| Compound | Space group | System | Method | Remark | Result |
|---|---|---|---|---|---|
| baddeleyite (zirconia) | - | nitrogen–hydrogen defect pair (N_O–H_i), ground-state structure at each charge state q | HSE06 hybrid DFT | the pair may not be bound; its two charges lie on unlike sites or axes; not checked against measurements | trap level E_t − E_v (2−/0) 4.50 eV; pressure coefficient of the (0/-2) charge transition level with respect to the valence band edge 10 meV/GPa; pressure coefficient of the energy separation from the (0/-2) level up to the CBM -14 meV/GPa |
| SiI2CH3 adsorbed on the Mo(110) surface | - | - | r2SCAN+rVV10//rev-vdW-DF2 | the same calculation in rev-vdW-DF2 missed its lab check | ΔE_f [CH4(g)/SiH4(g)/HI(g)/H2(g) reference] -2.89 eV |
| wet-etch reaction in which HF2⁻(aq) breaks the Si-Si bond of silicon native oxide modeled as a SiH(OSiH3)(SiH3)-SiH3 cluster | - | 3 additional explicit water molecules, 1 M etchant, associative mechanism | ωB97M-V/SMD//B3LYP-D4 | this method missed its lab check; no saddle was found, so a constrained structure stands in for it | G(TS1) − G(separated reactants) for Si–F formation at 25 °C 77.9 kJ/mol |
| gaseous Re(OH)4 | - | name: tetrahydroxorhenium | ωB97M-V//ωB97X-D3(BJ) | spin-contaminated | ΔE for cation relaxation from the neutral equilibrium structure -1.49 eV |
| Σ3 (112)[1-10] symmetric tilt grain boundary of CsCl-structured RuAl with substitutional Ta on Ru sites | - | solute coverage 4.59 atoms/nm² | PBEsol + Landauer transport | the same calculation in r2SCAN missed its lab check on pure metals' clean boundaries; the solute changed the boundary's structure; may not be converged | change in specific resistance relative to the clean grain boundary 1.09 fΩ m²; specific resistance 1.71 fΩ m²; mean reflection coefficient for electrons 70.1 %; Landauer conductance per unit area 0.4092 ×10¹⁵ S/m² |
| N-substituted 3C-SiC (F-43m) at a doping level of 1.5×10²¹ atoms/cm³ (3.12% of C lattice positions) | - | neutral dopants arranged periodically, fixed undoped r2SCAN cell, without spin-orbit interaction | r2SCAN meta-GGA | not checked against measurements | dopant-induced VB edge shift (host-core reference) -0.076 eV; unfolded spectral weight of the valence band maximum 98 %; fraction of the valence band edge state on nitrogen 1.1 %; ΔE_CBM (doped minus undoped, host cores aligned) -0.066 eV; retained spectral weight at the conduction band minimum (CBM) 99 %; percentage contribution of nitrogen to the conduction band minimum (CBM) 1.3 % |
| the reaction CHCHCHCCHCHO* + O* → CHCHCHCCHCO* + OH* on Ir(111) | - | - | rev-vdW-DF2 | not checked against measurements | surface reaction energy ΔE, each adsorbate in its own cell -0.23 eV |
| bare (0001)-oriented ruthenium surface | - | ordered monolayer of the sulfonic acid C18H38O3S (R-SO3H → RSO3* + ½ H2, R = octadecyl) | r2SCAN+rVV10 on rev-vdW-DF2 geometries | this kind of calculation missed its lab check | surface coverage that minimizes the energy per molecule (out of 3.17, 3.97 and 4.54) 4.54 molecules/nm² |
| NH3 adsorbed on amorphous Si3N4 with 4.3 F and 4.3 NH per nm² | - | coverage 0.86 per nm², intact | r2SCAN+rVV10 | not checked against measurements; one small patch, and a learned potential made the glass; the surface is metastable, as it has a lower form | E_ads (negative for stable adsorption) -0.81 eV |
| wurtzite GaN | P63mc | S on N's site next to interstitial N, charge 0, Cs symmetry, local vibrational mode: the 2nd highest of 4 | PBEsol at r2SCAN's lattice | - | ω_harm 794 cm^-1 |
| freestanding HfO2 membrane with (110) faces and 2 cation layers, derived from the centrosymmetric Pbcn polymorph | - | hkl relative to a 4.9 Å × 5.7 Å × 5.2 Å cell, unpassivated | r2SCAN+rVV10 | not checked against measurements | average nearest-neighbour bond length in cation plane 1 counted inwards from the surface (mean of upper and lower faces) 2.048 Å |
| O interstitial in amorphous In-Zn-O (In:Zn = 1:3) | - | at a site where it rests at charge 0 as a peroxide ion, with O bonded to Zn at 1.99 Å, In at 2.20 Å, In at 2.52 Å, and O bonded to Zn at 1.95 Å, In at 2.14 Å | HSE06 (relaxed in HSE06) | a learned potential made the glass; not checked against measurements, and a related check on crystals missed; one site in one model | effective electron–electron correlation energy U -0.50 eV |
| EI fragmentation pathway MoI + e⁻ → Mo⁺ + I + 2e⁻ (gas phase) | - | - | B2GP-PLYP-D3(BJ)//ωB97X-D3(BJ) | not checked against measurements; includes a large, rough spin-orbit shift | 0 K thermochemical limit for the reaction 9.71 eV |
| initially bare anatase TiO2(101), after replacing 5.2 O per nm² by 2 Br each | - | reaction O(surface) + 2 HBr(g) → 2 Br(surface) + H2O(g), 1.16 nm² cell | HSE06//r2SCAN+rVV10 | not checked against measurements; a rebuilt layer, which a real surface needn't reach | mean ΔE_rxn from zero up to this coverage -0.14 eV; mean reaction energy between 3.4 nm⁻² and this coverage 0.59 eV |
| F⁻ formation from gaseous IrF3(OH) by electron-induced ion-pair dissociation, leaving IrF2(OH)⁺ | - | - | r2SCAN-D4//ωB97X-D3(BJ) | not checked against measurements | 0 K thermochemical limit for the reaction 10.41 eV |
| gaseous GaMe3(PMe3) | - | name: trimethyl(trimethylphosphine)gallium | ωB97M-V without VV10//ωB97X-D3(BJ) | - | dipole moment 5.06 D |